We ran HSE06 on the neutral point defect V_{N} (next to 3 In and 1 Sc) in ScIn3GaN5 (R3m, No. 160) (30-atom simulation cell) and found that its theoretical largest spacing between adjacent energy levels near the Fermi level is 1.558 eV, its theoretical E_LUMO − E_HOMO is 0.000 eV and its maximum spin magnetic moment on a single atom is 0.078 Bohr magnetons.